Computed values

## rhombohedral LiAg₃H₄F₈ (R3̄m), external pressure of 3 GPa
PBEsol results
remark: doubtful
hole effective mass (harmonic mean over directions): 8.359 m₀

## SnGeSi8 (R3m)
HSEsol results
theoretical minimum direct energy gap: 0.914 eV

## monoclinic AlGaHfMoO₈ (Cm)
vdW-DF-C09 results
remark: doubtful
hole effective mass (harmonic mean over directions): 5.990 m₀

## tetragonal Pb₃In₂O₅F₂ (I4/mmm)
PBE results
theoretical minimum direct energy gap: 2.155 eV